We ran PBEsol on Sc4Ba3O9 [R-3m] and found that its bulk modulus B is 130 GPa.